First-principles data

wurtzite AlN in P63mc, Cr on Al's site, net spin 4 μB at charge -1 and 5 μB at charge -2; HSE06 hybrid DFT (remark: such energies were too low in their lab check); vertical photoionisation energy for electron release from charge state -2: 1.27 eV; vertical optical emission energy, defect to valence band, charge -2 before capture: 4.32 eV
monoclinic HfO₂ in P2₁/c, Vac_O-Hᵢ pair, O site with Hf coordination number 4 and average bond distance 2.20 Å, supercell moment 0 μB for charge -1, 1 μB for charge -2; r2SCAN meta-GGA (remark: such energies were too low in their lab check); vertical photoionisation energy for electron release from charge state -2: 0.71 eV
ZrHfO₄ in Pc, F_O-Hᵢ pair, 1Hf+2Zr-coordinated O site (mean 2.11 Å), net spin polarization 1 μB in the -1 charge state and 0 μB in the -2 charge state; HISS (remark: one charge is never the lowest (negative U); such values missed their lab check); vertical photoionisation energy for electron release from charge state -2: 2.18 eV
bixbyite In₂O₃, C_O-Hᵢ pair, M_tot = 1 μ_B at q = +2, M_tot = 0 μ_B at q = +1; HSE06 hybrid DFT (remark: it has rearranged away from the named sites; one charge is never the lowest (negative U); a lower electronic state was found; such energies were too low in their lab check); vertical photoionisation energy for electron release from charge state +1: 1.47 eV
Si2N2O in Cmc21, Ge on Si's site, net spin 0 μB at charge 0 and 1 μB at charge -1; r2SCAN meta-GGA (remark: one charge is never the lowest (negative U); such energies were too low in their lab check); vertical photoionisation energy for electron release from charge state -1: 2.63 eV; vertical optical emission energy, defect to valence band, charge -1 before capture: 3.00 eV
B1 MgO, Zr_Mg defect, M_tot = 1 μ_B at q = +1, M_tot = 2 μ_B at q = 0; HISS (remark: such values missed their lab check); vertical photoionisation energy for electron release from charge state 0: 2.54 eV; vertical optical emission energy, defect to valence band, charge 0 before capture: 5.27 eV
anatase TiO₂ in I4₁/amd, Al_Ti defect, M_tot = 1 μ_B at q = 0, M_tot = 0 μ_B at q = -1; r2SCAN meta-GGA (remark: the same atoms are lower as another defect; the host also self-traps holes; such energies were too low in their lab check); E_opt (vertical), hole photoionization to the valence band from charge 0: 1.28 eV
diamond cubic Si, Au_Si-Siᵢ pair, μ_tot(q = 0) = 1 μB, μ_tot(q = -1) = 0 μB, q = 0 in a metastable atomic configuration; r2SCAN meta-GGA (remark: it has rearranged away from the named sites; one charge is never the lowest (negative U); such energies were too low in their lab check); E_opt (vertical), hole photoionization to the valence band from charge 0: 0.77 eV
B4 ZnO, Mg_Zn-Vac_O pair, M_tot = 0 μ_B at q = +2, M_tot = 1 μ_B at q = +1; HISS (remark: one charge is never the lowest (negative U); the pair isn't bound at some charges; such values missed their lab check); vertical photoionisation energy for electron release from charge state +1: 2.22 eV; vertical optical emission energy, defect to valence band, charge +1 before capture: 1.24 eV
monoclinic ZrO₂ in P2₁/c, Se_O defect, O site with Zr coordination number 3 and average bond distance 2.09 Å, supercell moment 1 μB for charge +3, 0 μB for charge +2; r2SCAN meta-GGA (remark: it has rearranged away from the named sites; one charge is never the lowest (negative U); the host also self-traps holes; such energies were too low in their lab check); E_opt (vertical), hole photoionization to the valence band from charge +3: 1.64 eV
α-Ge, Bi_Ge-S_Ge pair, M_tot = 0 μ_B at q = +1, M_tot = 1 μ_B at q = 0; DD-r²SCAN (remark: it has rearranged away from the named sites; one charge is never the lowest (negative U); such values missed their lab check); vertical photoionisation energy for electron release from charge state 0: 0.38 eV; vertical optical emission energy, defect to valence band, charge 0 before capture: 0.33 eV
wurtzite GaN, O_N-Hᵢ pair, μ_tot(q = +1) = 1 μB, μ_tot(q = 0) = 0 μB, q = 0 in a metastable atomic configuration; HSE06 hybrid DFT (remark: one charge is never the lowest (negative U); the pair isn't bound at some charges; such energies were too low in their lab check); vertical photoionisation energy for electron release from charge state 0: 1.23 eV; vertical optical emission energy, defect to valence band, charge 0 before capture: 1.98 eV
ZnGaInO₄ in P2/m, W_In-Zn_Ga pair, ordered-cation cell, In site, coordination number 6 (O), d_avg = 2.19 Å, M = 0 μB (q = +2), M = 1 μB (q = +1); DD-r²SCAN (remark: such values missed their lab check); vertical photoionisation energy for electron release from charge state +1: 2.44 eV; vertical optical emission energy, defect to valence band, charge +1 before capture: 1.64 eV; E_opt (vertical), hole photoionization to the valence band from charge +2: 4.07 eV
wurtzite BeO in P6₃mc, B_Be defect, μ_tot(q = -2) = 1 μB, μ_tot(q = -3) = 0 μB, q = -2 in a metastable atomic configuration; HSE06 hybrid DFT (remark: one charge is never the lowest (negative U); such energies were too low in their lab check); vertical photoionisation energy for electron release from charge state -3: 4.11 eV; vertical optical emission energy, defect to valence band, charge -3 before capture: 5.45 eV